Simulation summary

We ran MACE-MPA-0 (machine-learned potential) on FeMoPBi (P3m1) and found that its lowest optical phonon at the zone centre (negative if imaginary) is 76.86 cm⁻¹.